DFT results

r2SCAN on HSE06 geometries predicts that yttrium incorporated on the titanium sublattice in anatase TiO2 (charge 0, spin 1/2, about C2v symmetry, nucleus: Ti with 6 O at 1.82 to 2.14 Å, 2.14 Å from the atom with the most spin, mean of 2 alike) (remark: a lower, rearranged state exists) has a ⁴⁷Ti quadrupolar coupling constant of 29.7 MHz and a net unpaired spin inside the atomic Voronoi polyhedron of -0.021 electrons.